Simulation summary

Within r2SCAN+rVV10, Be3PdTe4 [P42/mmc] is found to have a cell volume per atom of 23.4 Å^3/atom. BeTa2O4 [P63/mmc] was studied in HSE06, where its cell volume per atom equals 10.3 Å^3/atom.